Simulation summary

Ni2GaZn (space group P63/mmc) | MACE-MPA-0 (machine-learned potential) | formation energy from the elements -0.25 eV atom⁻¹
Pd<sub>2</sub>AuAl (space group P4/mmm, #123) | HSE06 | lowest optical phonon frequency at Γ (imaginary shown as negative) 89.62 cm^-1
Nb<sub>2</sub>Ga<sub>3</sub>Pd<sub>3</sub> (space group C222, #21) | OFR2 | electronic density of states near the Fermi level (within about 0.4 eV) 0.740 states/eV per atom
AgSn<sub>2</sub> (space group I4/mcm, #140) | LDA | electronic density of states near the Fermi level (within about 0.4 eV) 0.412 states/eV per atom
CaLa<sub>2</sub>SnO (space group P4/mmm, #123) | optB88-vdW | electronic density of states near the Fermi level (within about 0.2 eV) 0.896 states/eV per atom
TiV<sub>2</sub>S<sub>4</sub>Se<sub>2</sub> (space group P-3m1, #164) | rVV10 | bulk modulus B 38 GPa
CsYIn<sub>2</sub>I<sub>2</sub>Br<sub>4</sub> (space group P1, #1) | LDA (remark: doubtful: the cell and its end members may not have kept one structure) | mixing enthalpy with respect to R3 CsYIn<sub>2</sub>Br<sub>6</sub> and R3 CsYIn<sub>2</sub>I<sub>6</sub> -16.06 meV per atom
ordered Ga<sub>0.25</sub>Al<sub>0.75</sub>N (space group P-4m2, #115) | PET-OMat-S (machine-learned potential) | volume 10.9 A^3/atom